Within r²SCAN, tetragonal Al4Cu15Ge (P4/mmm, No. 123) is found to have a bulk modulus of 150 GPa.